Computed values

gaseous RhH(PF3)3⁺, doublet, cation of: hydridotris(trifluorophosphine)rhodium by ωB97X-D3(BJ) -> r(Rh-H) 1.584 angstrom, min. Rh-P distance (centre to ligand) 2.279 angstrom, largest Rh–P separation between centre and ligand 2.345 angstrom, smallest angle subtended at rhodium by its hydrogen and phosphorus neighbours 80 deg, max. bond angle H-Rh-P 179 deg, min ∠P-Rh-P 99 deg
a free-standing (111) film of 3 cation layers cut from cubic P-43m ZrO2, bare, held to its symmetry by PBEsol on r²SCAN+rVV10 geometries (remark: not checked against measurements; keeps its phase only while its symmetry is held) -> specific surface energy (mean of both faces) 1.1 J m⁻², ΔE vs. bulk monoclinic (P21/c) 631.4 meV per cation, absolute value of the vacuum-level discontinuity across the film 0.05 eV
AlH2(NH3) + H⁺ + 2e⁻ channel in the electron ionization of gas-phase AlH3(NH3) by ωB97M-V//ωB97X-D3(BJ) (remark: not checked against measurements) -> minimum energy thermochemically required for the reaction at 0 K 17.28 eV
decomposition step of surface-bound cyclic CH2CH2CH2CH2CH2CH2 to cyclic CH2CH2CH2CH2CH2CH plus adsorbed H on Ir(211) by harmonic transition-state theory on optB88-vdW//rev-vdW-DF2 (remark: the same calculation in rev-vdW-DF2 missed its lab check on barriers) -> 200 °C forward rate constant, log10(k/s⁻¹) 9.3, 300 °C forward rate constant, log10(k/s⁻¹) 9.9, 400 °C forward rate constant, log10(k/s⁻¹) 10.3, log10 of the reverse rate constant in s⁻¹ at 300 °C, per site at unit coverages 5.1, common logarithm of the reaction probability per molecule striking the surface from the gas at 300 °C 0.0
trivalent Si center back-bonded to two Si atoms and one O atom near the interface of Si(001)/SiO2/Hf0.5Zr0.5O2, 0.5 Å into the Si from interface 4, the lower (001) face of Si against SiO2, total charge 0, reaction: Si• + H2 → Si-H + H by LC-ωPBE + transition-state theory with a kT/h prefactor (remark: one path at one site in one model; the released atom ends up bonded, not free; the same calculation in HSE06 missed its lab check) -> log₁₀ of the forward reaction rate (s⁻¹) including zero-point energy at 125 °C 2.9, log₁₀ of the forward reaction rate (s⁻¹) including zero-point energy at 400 °C 7.2, base-10 logarithm of the reverse rate constant (s⁻¹) including zero-point energy at 125 °C -3.0, base-10 logarithm of the reverse rate constant (s⁻¹) including zero-point energy at 400 °C 3.7
B82-Zr2Al [P63/mmc], r2SCAN structure by PBEsol + Boltzmann transport with a constant mean free path (remark: the same calculation in r2SCAN missed its lab check) -> apparent carrier conc. n_Hall at 295 K (from magnitude of avg. R_H) 7.18 ×10²² cm⁻³, ratio of Hall mobility to mean free path (in nm) at 295 K 0.701 cm2/V·s
pristine copper (111) substrate, C atom (in CH3; bonded to 3 H, and to 3 Cu of the surface) of reacted (3-dimethylaminopropyl)dimethylindium (split into C6H15InN (on Cu) and CH3 (on Cu)), adsorbed at a surface density of 1.14 × 10¹⁴ per cm² by PBEsol ΔSCF on r²SCAN+rVV10 geometries (remark: its lab check passed, but had no case like this; other products may be lower) -> E_B(C 1s) (E_F = 0, calibrated to one experimental line) 283.85 eV
a-InGaZnO4, O atom (neighbours Ga at 1.98 Å (which has 4 O), In at 2.10 Å (5 O), Zn at 2.14 Å (4 O), In at 2.18 Å (5 O); 2.45 Å from the defect) at interstitial H (charge -1; as H on metal; nearest metals Zn at 1.7 Å, Ga at 1.8 Å, Zn at 2.7 Å, Ga at 2.9 Å and Zn at 3.0 Å) by DFT-r2SCAN (remark: not checked against measurements; a learned potential made the glass; usually not the lowest form at this charge; without the cell's charged background, about 0.2 eV higher per unit of positive charge; with the core hole its sign may differ) -> initial-state contribution to the O 1s binding energy shift from the average over O atoms in the defect-free film 0.06 eV, O 1s binding energy shift in the initial-state approximation, relative to the same atom without the defect -0.71 eV
aqueous [VOCl2(H2O)3]⁺/[VOCl2(H2O)3] redox couple by ωB97M-V/C-PCM//B3LYP-D4 with no outer waters and a literature proton hydration energy (remark: the same calculation in ωB97M-V/SMD missed its lab check) -> standard electrode potential vs SHE 2.61 V
isolated Cr atom on defective free-standing ML 1T-ZrS2 (one V_S, upper S sublayer) by rev-vdW-DF2 on r²SCAN+rVV10 geometries (remark: the same calculation in r2SCAN+rVV10 missed its lab check) -> −ΔE_ads at the most stable site, relative to the free atom 3.04 eV, E_TS − E_free atom for penetration through the sheet -0.51 eV, energy at the most stable site relative to an adatom on the pristine sheet -0.03 eV, energy at the through-sheet saddle point with respect to an adatom on the defect-free sheet 2.50 eV
amorphous Si3N4 surface with 4.3 NH2 nm⁻² and 4.3 NH nm⁻², reaction [C2H3O2]* + Mo(C6H6)2 → [C2H3O2]Mo(C6H6)* + C6H6 at a full inhibitor layer of acetic acid (bound by AcOH + NH2* → C2H3O2* + NH3; 4.3 per nm²), 1.16 nm² of surface per supercell by r²SCAN+rVV10 (remark: not checked against measurements; a structure isn't fully relaxed; its edge-sharing tetrahedra may be unusually reactive; one patch of a glass that a learned potential made; the slab has a lower form) -> ΔE, separated reactants → adsorbed products -0.14 eV, reaction energy including product desorption, relative to the separated reactants 1.40 eV
gas-phase dissociative ionization e⁻ + AsH2(NEt2) → AsH(NEt2) + H⁺ + 2 e⁻ by r²SCAN-D4//ωB97X-D3(BJ) (remark: not checked against measurements) -> minimum energy thermochemically required for the reaction at 0 K 16.30 eV
otherwise H-terminated Si(110), band of the Si-H stretch of SiH bonded to three Si (one mode per cell) at the reacting site after the step SiH4(g) → SiH3* + H* (at two bonded surface atoms (bare Si and bare Si)), computational cell 1.3 nm² in area by rev-vdW-DF2 (remark: not checked against measurements; the product may have lower forms) -> infrared intensity per cell for polarization perpendicular to the surface 6.5 km/mol
wurtzite zinc oxide [P63mc], As_O, charge +1, spin 1, about C1 symmetry, nucleus: Zn with 3 O at 1.93 to 1.94 Å and 1 As at 2.47 Å, 2.47 Å from the atom with the most spin by DD-PBE0 on HSE06 geometries (remark: the isotropic part lacks core polarization) -> ⁶⁷Zn isotropic hyperfine interaction A_iso -10.2 MHz, ⁶⁷Zn anisotropic hyperfine constant b (A∥ = a + 2b) 4.26 MHz
aqueous cleavage of the Si-N bond of SiCl(OH)2-NHSiH3 (a cluster model of nitride with leftover Cl) by HF with H3O⁺, explicit solvation by 3 extra waters, 1 molar etchant in preassociated form, associative channel by ωB97M-V/C-PCM//B3LYP-D4 (remark: this method missed its lab check) -> ΔG of the reactant complex vs. separated reactants (25 °C) 21.5 kJ/mol, ΔG of TS1 for Si-F bond formation at 25 °C with respect to the separate reactants 38.1 kJ/mol, Gibbs free energy change for forming the intermediate adduct from the separated reactants at 25 °C -25.5 kJ/mol, ΔG_TS2 relative to the free reactants (Si-N breaking, T = 25 °C) 3.5 kJ/mol, ΔG of the product complex vs. separated reactants (25 °C) -73.4 kJ/mol
Al2O3/GaN(0001), Al atom (bonded to 3 O at 1.74 to 1.85 Å and 1 Al at 2.65 Å; 1.6 Å from the defect's centre; 4.6 Å into the amorphous Al2O3 from the interface at the Ga face (0001) of GaN) at an O vacancy (charge 0; 4.8 Å into the amorphous Al2O3 from the interface at the Ga face (0001) of GaN) in a stack by HSE06 ΔSCF (remark: atoms' shifts narrowly missed their lab check; one small model of the interface; the glass has partly ordered; the frozen core made Al's shifts 12% off in test molecules) -> Al 2p chemical shift from the average binding energy in the bulk-like region of the amorphous Al2O3 in the absence of the defect -0.98 eV
quartz (silica) [P3221], Cu_Si, charge -1, spin 1, about C2 symmetry, nucleus: Si with 4 O at 1.58 to 1.63 Å, 3.14 Å from the atom with the most spin, mean of 2 alike by PBEsol on HSE06 geometries (remark: the isotropic part lacks core polarization) -> A_iso(²⁹Si) -1.04 MHz, A_dip(²⁹Si) (A∥ = A_iso + 2A_dip) -0.79 MHz
Nb [Im-3m], Ti on Nb's site at the top of the slip by 1/2[1-11] on (110) by PBEsol on r²SCAN geometries (remark: not checked against measurements) -> E_seg at the site nearest the fault plane, negative for binding -0.118 eV
bare Ru(0001), surface Ru atom (bonded to 9 Ru, and to C of the adsorbate; 0.1 Å above the adsorbate-free surface's top heavy atom; one of 3 alike) beside intact adsorbed CF, coverage 0.99 per nm² by RPBE ΔSCF on r²SCAN+rVV10 geometries (remark: its lab check passed, but had no case like this) -> E_B(Ru 3d5/2) (E_F = 0, calibrated to one experimental line) 279.73 eV, Ru 3d5/2 CLS relative to the substrate component -0.26 eV
NiF2(110), reaction Ni(hfac)* + F* → Ni vacancy + NiF(hfac)(g) at a top Ni atom (originally bonded to 5 F), periodic surface cell, 1.20 nm² in area by RPBE//r²SCAN+rVV10 (remark: not checked against measurements) -> etch product desorption energy 1.51 eV
Cu(111) (clean) vs. a-SiO2 (4.1 OH nm⁻²), initial uptake of dichlorobis(cyclopentadienyl)hafnium after the inhibitor (dimethylamino)trimethylsilane (100 Pa; a full layer wherever it stays), precursor pressure of 10 Pa by transition-state theory on rev-vdW-DF2//r²SCAN+rVV10 (no better than guessing on published processes) (remark: this method missed its lab check on sticking probabilities; first steps on ideal surfaces, not a film's selectivity; one patch of a glass that a learned potential made; the limits are for a further step that takes 1 s or no time; the reference surface relaxed to a lower form; the slab has a lower form; this approach missed its lab check on selectivity; uptake on Cu(111) may be too high; uptake on SiO2 may be too high) -> log10 uptake-rate ratio, Cu(111) over SiO2, at 150 °C (lower bound) 24.5, log10 uptake-rate ratio, Cu(111) over SiO2, at 250 °C (lower bound) 18.7, upper bound for the uptake rate on Cu(111) relative to that on SiO2, as log10, at 150 °C 31.4, upper bound for the uptake rate on Cu(111) relative to that on SiO2, as log10, at 250 °C 25.7
loss of one Cl atom from adsorbed SiBrCl to the surface, forming SiBr* and Cl*, on Si-terminated NbSi2(10-12) by harmonic transition-state theory on rev-vdW-DF2 (remark: this method missed its lab check on barriers) -> 200 °C forward rate constant, log10(k/s⁻¹) 10.0, 300 °C forward rate constant, log10(k/s⁻¹) 10.4, 400 °C forward rate constant, log10(k/s⁻¹) 10.7, log10 of the reverse rate constant in s⁻¹ at 300 °C, per site at unit coverages 3.0
BN (boron nitride) [F-43m], Ge_B, defect charge of +1 by DFT-HSE06 (remark: from a small supercell, whose images affect the defect strongly) -> isotropic on-site force constant of Ge 49.7 eV/Å²
H-adsorbed diamond(100) (θ = 23.7 H/nm², clean starting surface: 2×1, symmetric dimers), periodic surface cell, 1.01 nm² in area by r²SCAN+rVV10 (remark: a rebuilt layer, which a real surface needn't reach; r2SCAN+rVV10's magnetism here may be an artefact) -> broken back-bond count per simulation cell 6
a-Ga2O3, Ga atom (bonded to 5 O; 3.90 Å from the defect) at an O vacancy (charge 0; the missing O was bonded to 3 Ga; nearest metals Ga at 1.1 Å, Ga at 1.7 Å, Ga at 2.6 Å, Ga at 3.1 Å and Ga at 3.5 Å) by HSE06 on r²SCAN geometries (remark: such values missed their lab check; a learned potential made the glass) -> gallium-71 quadrupolar coupling C_Q 11.3 MHz
2H-WSe2 [P63/mmc], interstitial Ar, with the pure elements as reservoirs by DFT-HSE06 (remark: a lower state may be missing; not checked against measurements) -> formation energy for E_F in the middle of the band gap 3.85 eV, defect charge state q (E_F at midgap) 0.00 e, formation energy at the VBM for charge state 0 3.85 eV
pristine (110) facet of W, ordered monolayer of the thiol C10H5F17S (R-SH → RS* + ½ H2, R = 1H,1H,2H,2H-perfluorodecyl), 2.36 molecules/nm², 1 per cell by BEEF-vdW on rev-vdW-DF2 geometries (remark: this kind of calculation missed its lab check; such changes were mostly too negative) -> work function shift ΔΦ on coating -0.16 eV
gaseous PbCl2, name: lead dichloride by ωB97X-D3(BJ) -> distance from the lead centre to a ligand chlorine atom 2.438 angstrom, Cl-Pb-Cl bond angle 98 deg
TiSi2 (titanium disilicide) [Fddd], Mg_Ti by DFT-r2SCAN (remark: not checked against measurements) -> defect formation energy of dissolved Mg, chemical potentials fixed by bulk Mg and bulk Ti 3.10 eV
Si-N cleavage reaction in the SiN_x wet etch by aqueous H3PO4 (model cluster Si(NH2)(OH)2-N(SiH3)2), plus 3 explicit H2O, etchant conc. 1 M, proceeding associatively by PBE0-D3(BJ)/SMD//B3LYP-D4 (remark: this method missed its lab check) -> ΔG of the product complex vs. separated reactants (25 °C) -29.5 kJ/mol
In-Ga-Zn oxide (amorphous, 1:3:6 metal atomic ratio), O atom (bonded to 1 Ga and 3 Zn; 2.76 Å from the defect) at an O vacancy (charge +2; the missing O was bonded to 2 Ga and 2 Zn; nearest metals Zn at 2.4 Å, Ga at 2.4 Å, Zn at 2.5 Å, Ga at 3.0 Å and Zn at 3.1 Å) by DFT-r2SCAN (remark: such values missed their lab check; a learned potential made the glass; the sign means little, as η is near 1) -> ¹⁷O quadrupolar coupling constant C_Q -2.98 MHz, electric field gradient asymmetry parameter 0.92
gas-phase dissociative ionization e⁻ + CuCl(SMe2) → CuCl + Me2S⁺ + 2 e⁻ by r²SCAN-D4//ωB97X-D3(BJ) (remark: not checked against measurements) -> minimum energy thermochemically required for the reaction at 0 K 10.44 eV